| Compound | Symmetry | Case | Theory | Result |
|---|---|---|---|---|
| tetragonal ScZrV2Sb2 | No. 107 | - | PET-OMAD-S (machine-learned potential) | lowest optical phonon at the zone centre (negative if imaginary) 82.92 cm⁻¹ |
| trigonal MgLaNi2Sb2 | No. 164 | constrained to the MgLaNi2As2 lattice | DFT (PBEsol) | lowest optical phonon at the zone centre (negative if imaginary) 97.62 cm⁻¹ |
| trigonal ordered Cd0.5Hg0.5Te | No. 156 | - | DFT (r2SCAN) | lowest optical phonon at the zone centre (negative if imaginary) 22.12 cm⁻¹; mean lattice thermal conductivity at 300 K 1.382 W/(m K); lattice thermal conductivity across the c axis at 300 K 1.396 W/(m K); lattice thermal conductivity along the c axis at 300 K 1.353 W/(m K); mean lattice thermal conductivity at 300 K with a single isotope of each element 1.388 W/(m K) |
| RuCo3Ni2 | P3m1 | - | DFT (PBEsol) | lowest optical phonon at the zone centre (negative if imaginary) 83.00 cm⁻¹ |